DFT results

shorted capacitor of polar (Pca21) Hf0.5Zr0.5O2 (001) on Ti-ended TiN(111) and under Mo(110), 8 cation planes thick, ordered alloy, rock-salt TiN and bcc Mo strained to fit the film, abrupt single-domain model, polarization counted from cubic fluorite, at the top electrode / PBEsol with a finer k-mesh on r2SCAN+rVV10 geometries (remark: the same calculation in r2SCAN+rVV10 missed its lab check; includes any change in the interface's bonding) / change in the interfacial barrier EC − EF on ferroelectric switching (P away from minus toward the electrode): -0.13 eV
a shorted capacitor of wurtzite AlN (0001) between Ru(0001) electrodes, 8 cation planes thick, hcp Ru strained to fit the film, abrupt single-domain model, with 1/3 N added for each outermost cation at its top interface, at the bottom electrode / LDA on r2SCAN+rVV10 geometries (remark: the same calculation in r2SCAN+rVV10 missed its lab check; includes any change in the interface's bonding) / change in the interfacial barrier EC − EF on ferroelectric switching (P away from minus toward the electrode): -0.11 eV